DFT results

TaLiSiO5 in C2/c by HSE -> calculated direct band gap 5.45 eV